At the r2SCAN+rVV10 with HSE06 band edges level, the Al_Ge defect in Ag₂GeSTe₂ in Cmc2₁, orthorhombic (in the growth limit that most favours this defect) shows an E_form (EF at midgap) of 0.68 eV.